Simulation summary

## C–O bond scission of adsorbed CO to C* and O* on Co(0001)
harmonic transition-state theory on RPBE//rev-vdW-DF2 results
log₁₀ of the forward rate constant kf (s⁻¹) at 200 °C: -15.5
log₁₀ of the forward rate constant kf (s⁻¹) at 300 °C: -10.7
log₁₀ of the forward rate constant kf (s⁻¹) at 400 °C: -7.3
log10 of the reverse rate constant in s⁻¹ at 300 °C, per site at unit coverages: -1.0
log10 of the reactive uptake coefficient per gas-surface collision at T = 300 °C: -16.0

## neutral B atom interacting with a neutral Y atom in vacuum, lowest electronic state found, interaction energy divided by the bare nuclear Coulomb repulsion
scalar-relativistic r2SCAN results
remark: not checked against measurements
screening function Φ(R = 0.9 Å): 0.0198
screening function Φ(R = 1 Å): 0.0133
screening function Φ(R = 1.1 Å): 0.00886
screening function Φ(R = 1.2 Å): 0.00586
screening function Φ(R = 1.3 Å): 0.00382
screening function Φ(R = 1.4 Å): 0.00236

## TiSi2 (titanium disilicide) in Fddd, no. 70, (110) surface, outer planes as cut: Si2/Si2/Ti2/Si2 at depths of 0.0/0.7/1.4/2.1 Å, axes: 4.8 × 8.3 × 8.5 Å
RPBE//rev-vdW-DF2 results
remark: not checked against measurements
surface energy (at mid-range chemical potentials): 1.6 J/m2

## SiH2F2* → SiH2F* + F* on Mo(110)
harmonic transition-state theory on RPBE//rev-vdW-DF2 results
remark: it probably has a faster way to split
log₁₀ of the forward rate constant kf (s⁻¹) at 200 °C: 7.6
log₁₀ of the forward rate constant kf (s⁻¹) at 300 °C: 8.5
log₁₀ of the forward rate constant kf (s⁻¹) at 400 °C: 9.1
log10 of the reverse rate constant in s⁻¹ at 300 °C, per site at unit coverages: 8.1
log10 of the reactive uptake coefficient per gas-surface collision at T = 300 °C: 0.0

## gas-phase ion-pair formation e⁻ + AlMe(OMe)2 → Al(OMe)2⁺ + CH3⁻ + e⁻
r2SCAN-D4//ωB97X-D3(BJ) results
remark: not checked against measurements
thermochemical threshold at 0 K: 10.43 eV

## TiN (titanium(III) nitride) in Fm-3m, no. 225, suspended (111)-oriented film, 0.61 nm in thickness,, 5 atomic planes, both outermost planes Ti, [1-21] transport at 300 K
RPBE on rescaled r2SCAN geometries results
remark: not checked against measurements
ballistic conductance per unit width for a Fermi level shift of -0.2 eV: 6.26 G₀/nm
ballistic conductance per unit width for a Fermi level shift of -0.1 eV: 5.54 G₀/nm
ballistic conductance per unit width for a Fermi level shift of +0.1 eV: 5.22 G₀/nm
ballistic conductance per unit width for a Fermi level shift of +0.2 eV: 5.75 G₀/nm

## bare W(110), MoCl5 adsorbed on a full inhibitor layer of acetic acid (bound by AcOH → C2H3O2* + ½ H2; 7.4 per nm²), less one molecule per cell,, 1.48 nm² cell
optB88-vdW//r2SCAN+rVV10 results
remark: not checked against measurements; the adsorbed precursor is ionized, so this holds only at about one per cell
E_ads of the molecule (negative = bound): -1.88 eV

## hydroxylated (010) face of beta-Ga2O3 bearing 5.8 terminal and 5.8 bridging OH groups per square nanometer, surface O atom (bonded to H and Ga; accepting 2 H bonds from O; 0.6 Å below the surface's top heavy atom; one of 2 alike)
r2SCAN on r2SCAN+rVV10 geometries results
Bader charge on O in the ground state: -1.32 e
final-state partial charge on O from Bader analysis, including the charge of the core hole: -0.80 e

## TaF5 adsorbed on amorphous HfO2 with 6.7 OH per nm², coverage 0.84 per nm², intact
RPBE-D3//r2SCAN+rVV10 results
remark: not checked against measurements; one small patch, and a learned potential made the glass; counts from the monomer, though the vapour can be largely dimers
Ead (negative values indicate attraction to the surface): -1.50 eV

## interstitial O in amorphous In-Ga-Zn oxide (In:Ga:Zn = 1:1:2), at a site where it rests at charge 0 as a peroxide ion, with O bonded to Ga at 2.14 Å, Zn at 2.16 Å, In at 2.22 Å, and O bonded to Ga at 1.91 Å, Zn at 2.10 Å, Zn at 2.11 Å, Fermi level at the conduction band minimum, against ½O2
DD-PBE0 results
remark: a learned potential made the glass; not checked against measurements, and a related check on crystals missed; a single hole may be bound too weakly; one site in one model
formation energy at charge -1: 0.33 eV

## thermal ALD of NiAl on Al/Ni-terminated NiAl(110) from Ni(CH2CHCH2)2, then Al(N(CH3)2)3, then H2, doses: 10 Pa for 2 s then 100 Pa for 10 s then 100 Pa for 10 s, with 5 s purges
a mean-field microkinetic model on r2SCAN+rVV10//rev-vdW-DF2 (worse than guessing on published processes) results
remark: this model missed its lab check; growth from the precursor alone may be false; the model has no sink for the precursor's carbon, so any that stays limits growth; no growth of NiAl, with solid AlN favoured; that may be false, as this functional puts deposition too far uphill; not yet steady
net GPC (Al, 100 °C): 0.034 atoms/nm²
net GPC (Ni, 100 °C): 0.025 atoms/nm²

## low-density amorphous structure of InGaZnO4 at 5.53 grams per cubic centimetre, Ga atom (bonded to 4 O; 3.88 Å from the defect) at an O vacancy holding one H (charge -1; as H on metal; the missing O was bonded to 2 In and 1 Zn; nearest metals In at 2.0 Å, In at 2.1 Å, Zn at 2.7 Å, Zn at 3.5 Å and In at 3.6 Å)
HSE06 on r2SCAN geometries results
remark: such values missed their lab check; a learned potential made the glass; it may ionize in a larger cell; metals trap two of the electrons, and in HSE06 such forms are almost never as stable as charge +1
⁷¹Ga quadrupole coupling C_Q (eQV_zz/h): 19.8 MHz

## amorphous Al2O3 with 7.2 OH per nm², reaction O-H* + MoO2Cl2 → O-MoO2Cl* + HCl at a full inhibitor layer of pyridine (bound by pyridine → pyridine*; 0.9 per nm²), 1.11 nm² cell, gas at 10 Pa
transition-state theory on rev-vdW-DF2//r2SCAN+rVV10 results
remark: not checked against measurements; one patch of a glass that a learned potential made; the slab has a lower form; with estimated vibrations
Arrhenius activation energy of the reaction from the adsorbed state at 400 °C: 0.73 eV
log10 of the forward rate constant from the adsorbed state (s⁻¹) at 400 °C: 7.7
log10 of the reaction probability per surface collision at 400 °C: -0.1

## tetragonal (P42/nmc) phase of Hf0.5Zr0.5O2 doped with Ba on 3.12% of cation sites, with 1.56% of the O sites vacant for charge compensation, εxx = εyy = -2% referred to the polar phase's (111) plane, this phase's own lowest-energy orientation, one SQS realization, Zr16Hf15BaO63
r2SCAN+rVV10 results
remark: this method missed its lab check; the tetragonal cell is distorted, and is tetragonal only on average
mean strain-clamped static permittivity, electronic plus ionic: 27.8
clamped out-of-plane static dielectric constant, with the fourfold axis tilted about 55° from the normal: 29.6
lowest principal static κ at fixed strain: 19.7
middle principal static relative permittivity at fixed strain: 29.7
largest principal low-frequency dielectric constant, clamped (fixed strain): 34.0

## Sc-doped wurtzite GaN with Sc on 41.7% of cation sites, (0001) film, biaxial strain ε = +1%, one quasi-random cation arrangement in a Ga28Sc20N48 cell
r2SCAN+rVV10 results
mean Bader charge on Ga atoms: 1.63 e
mean Bader charge on Sc atoms: 1.89 e
mean Bader charge on N atoms: -1.74 e

## gaseous Sr(O2CH)2, name: bis(formato)strontium
binary-encounter-Bethe (BEB) theory on Hartree-Fock orbitals with an ωB97M-V threshold results
remark: not checked against measurements
electron-impact ionisation rate coefficient for Maxwellian electrons at kT = 2 eV: 1.7e-16 m³/s
electron-impact ionisation rate coefficient for Maxwellian electrons at kT = 3 eV: 1.6e-15 m³/s
electron-impact ionisation rate coefficient for Maxwellian electrons at kT = 5 eV: 1.2e-14 m³/s
electron-impact ionisation rate coefficient for Maxwellian electrons at kT = 10 eV: 6.7e-14 m³/s

## 2×1-reconstructed Si(001), otherwise Cl-terminated, reaction GeH4(g) → GeH3* + H* (dissociative adsorption) at the two atoms of one dimer (bare Si and bare Si), 2.36 nm² surface cell
HSE06-D3(BJ)//r2SCAN+rVV10 with a ωB97M-V cluster correction results
remark: not checked against measurements
adsorption energy before reaction, E(adsorbed) − E(separated): -0.67 eV
E(product) − E(separated reactants): -2.61 eV

## H-elimination step cyclo[CCCH2CHCHCHCHCH2]* → cyclo[CCCH2CHCHCHCHCH]* + H* on an IrAl(110) slab with Al/Ir termination
optB88-vdW//rev-vdW-DF2 results
remark: the same calculation in rev-vdW-DF2 missed its lab check
forward activation barrier from the adsorbed reactant: 1.68 eV

## the gas-phase dissociation AlMe(OSiMe3)⁺ (rearranged) → Al(OSiMe3) + CH3⁺
ωB97M-V//ωB97X-D3(BJ) results
remark: not checked against measurements
energy change on dissociation at 0 K: 4.95 eV

## Au in Fm-3m, free-standing 0.95 nm thick (111) film, 4 atomic layers
r2SCAN meta-GGA results
optimized spacing between layers 1 and 2, counted from the top surface: 2.391 Å
optimized spacing between layers 2 and 3, counted from the top surface: 2.345 Å
optimized spacing between layers 3 and 4, counted from the top surface: 2.391 Å

## the gas-phase dissociation SnH(NH2)2⁺ → SnH(NH2) + NH2⁺
ωB97M-V//ωB97X-D3(BJ) results
remark: not checked against measurements
energy change on dissociation at 0 K: 6.07 eV

## Si dangling bond (backed by two O and one Ge) near the interface of SiO2 on Ge(001), 1.1 Å into the amorphous SiO2 from interface 2, total charge 0, reaction: Si• + H2O → Si-OH + H
LC-ωPBE results
remark: one path at one site in one model; the bonds that change differ from those named; the released atom ends up bonded, not free; an end point may not be fully relaxed; more than one step, with one saddle converged; not checked against measurements
transition-state energy relative to the isolated neutral dangling bond and gas-phase H2O: 0.46 eV

## non-crystalline In–Ga–Zn oxide with [In]:[Ga]:[Zn] = 4:1:1, In atom (neighbours O at 2.02, 2.12, 2.25 and 2.43 Å; H at 1.80 Å; nearest metal In at 3.27 Å; 1.8 Å from the defect) at an O vacancy holding one H (charge 0; as H on metal; the missing O was bonded to 3 In and 1 Ga; nearest metals In at 2.1 Å, In at 2.4 Å, Ga at 2.6 Å, In at 3.0 Å and In at 3.0 Å)
r2SCAN meta-GGA results
remark: not checked against measurements; a learned potential made the glass; this method's Ga and In couplings were 30 to 70% too small in two measured radicals; the isotropic part lacks core polarization; this form is never the stable one in HSE06
A_iso(¹¹⁵In): 124 MHz
principal value of A(¹¹⁵In) with the smallest magnitude: 117 MHz
¹¹⁵In hyperfine coupling tensor principal component (intermediate in magnitude): 117 MHz
largest-magnitude eigenvalue of the In-115 hyperfine matrix: 138 MHz

## Si dangling bond with two N and one O back bonds near the Si(001)/Si2N2O interface, 3.5 Å deep in a-Si2N2O, measured from interface 1
HSE06 hybrid DFT results
remark: one site in one model; one charge is only metastable; this method missed its lab check
vertical CTL (+1 → 0) referenced to the Si VBM: 1.17 eV
ionic relaxation energy in charge state 0 after a vertical transition from charge state +1: 1.62 eV
mass-weighted atomic displacement on charge capture or emission, ΔQ (+1/0): 2.3 amu^½ Å

## the gas-phase reaction BiH2(NHtBu) → BiH + tBuNH2
CCSD(T)//PBE0-D3(BJ) results
remark: not checked against measurements; spin-orbit coupling is treated only roughly
ΔH_rxn at 298 K: -22.8 kJ/mol

## the aqueous cleavage of the Si-C bond of SiF3-CH3 (a cluster model of a low-k organosilicate) by acid hydrolysis with H3O⁺, 3 further explicit waters, etchant at 1 mol/L, associative path
ωB97M-V/SMD//B3LYP-D4 results
remark: this method missed its lab check; probably too high, as the hydronium must stay beside the bond
maximum Gibbs energy rise from the reactants or any minimum to a later transition state at 25 °C: 185.1 kJ/mol
log10 of the Eyring rate constant per bond (s⁻¹) at 25 °C and 1 M etchant: -19.6
log_10 of the per-bond second-order Eyring rate constant (M⁻¹ s⁻¹) at 25 °C in the dilute limit: -19.6

## TiN(110)/Pca2_1-Hf0.5Zr0.5O2(001)/TiN(110) heterostructure under short-circuit boundary conditions, film thickness 8 cation planes, ordered cation arrangement, misfit strain taken up by rock-salt TiN, sharp interfaces, no domain walls, P measured from cubic fluorite
TASK on r2SCAN+rVV10 geometries results
remark: the same calculation in r2SCAN+rVV10 missed its lab check; includes any change in the interface's bonding
switching-induced shift of the electron injection barrier (P away from minus toward the electrode): 1.20 eV

## Ge-Sn bond breaking by H2O in the water-solvated GeH2(OH)-SnH3 cluster model of GeSn, neat H₂O, direct path not via an adduct, 3 added explicit H₂O
ωB97M-V/SMD//B3LYP-D4 results
remark: this method missed its lab check
maximum Gibbs energy rise from the reactants or any minimum to a later transition state at 25 °C: 120.2 kJ/mol
log₁₀(k_TST/s⁻¹) per bond (pure H₂O, 25 °C): -8.3

## (100) surface of β-ZrF4, reaction Zr* + 4 F* + SiI4(g) → Zr vacancy + ZrF3I(g) + SiFI3(g) at a top Zr atom (originally bonded to 6 F), 1.54 nm² surface cell
HSE06-D3(BJ)//r2SCAN+rVV10 results
remark: r2SCAN+rVV10 missed its lab check on which materials etch
energy of the overall reaction per atom removed: 2.96 eV

## [Ni(C5H10NO2S)(H2O)3]⁺(aq), octahedral, triplet, ligand bound by 1 amine N, 1 carboxyl O and 1 thioether S; ligand, in any protonation state: L-methioninate
B3LYP-D4/C-PCM with no outer waters results
highest harmonic vibrational frequency: 3830 cm⁻¹

## gas-phase reaction TiH(OMe)3 → Ti(OMe)2 + MeOH
transition-state theory on ωB97M-V//PBE0-D3(BJ) results
remark: not checked against measurements; the saddle lies below the separated products; unsure, as CCSD(T) disagrees; the program warned about an electronic state; the products need a change of spin
log10(k∞/s⁻¹) at 200 °C: -11.5
log10(k∞/s⁻¹) at 300 °C: -7.0
log10(k∞/s⁻¹) at 400 °C: -3.8

## post-reaction complex of the ligand exchange InCl3 + AlH3 → InHCl2 + AlH2Cl in the gas phase, spin singlet
PBE0-D3(BJ)//ωB97X-D3(BJ) results
remark: not checked against measurements
enthalpy relative to the separated reactants at 298 K: -209.3 kJ/mol